DFT results

Ga4PAs3 in Amm2; DFT (r2SCAN); harmonic mean of the directional hole effective masses: 0.147 m0
zircon-type LuVO<sub>4</sub> in I4<sub>1</sub>/amd, #141, +1.5% strain applied along the [001] axis; DFT-PBE; a-axis length: 7.061 angstrom; c: 6.350 angstrom; density ρ: 6.082 g cm⁻³; average nearest-neighbor distance: 1.811 angstrom; minimum distance from O to its nearest neighbors: 1.721 angstrom; maximum first-shell bond length around oxygen: 1.721 angstrom [measured: unstrained LuVO4 (zircon type, I41/amd): a = 7.024, c = 6.232 Å, density = 6.23 g/cm³]
monoclinic BaSrBi<sub>4</sub>O<sub>12</sub> in P2/m, #10; PBE+D3; calculated E<sub>g</sub>: 1.13 eV
tetragonal NiCuAl<sub>4</sub> in P4/mmm, #123; SevenNet-l3i5 (machine-learned potential); volume per atom: 15.9 Å³/atom
tetragonal Mo<sub>6</sub>PtNi in P4/mmm, #123, with the lattice vectors of Fe<sub>6</sub>PtNi; PBE+rVV10L; N(E) within ~0.2 eV of E<sub>F</sub>: 1.121 states/eV per atom
orthorhombic RhNi<sub>2</sub>Cu in Cmmm, #65; rSCAN (remark: doubtful); spin polarization near the Fermi level: -47.29 %
orthorhombic PtCoGeSi in Pmn2<sub>1</sub>, #31; MACE-MPA-0 (machine-learned potential); lowest optical-branch frequency at the BZ center (negative for an imaginary mode): 70.17 cm-1
ordered PbS<sub>0.5</sub>Se<sub>0.5</sub>, sheet, biaxial in-plane strain ε = -0.75%; WC (remark: doubtful); ionization potential (IP): 4.31 eV